DFT results

- KNa₂(BF₄)₃ (space group No. 21): r2SCAN, of the electrons alone, at long wavelengths birefringence 0.020, refractive index 1.276
- cesium trichlorostannate (space group No. 160): r2SCAN, of the electrons alone, at long wavelengths birefringence 0.061, refractive index 2.124